Calculated properties

Crystal  Space group  Method  Atomic volume [Å^3/atom]
AmZn₅  P6/mmm, #191  r²SCAN  17.3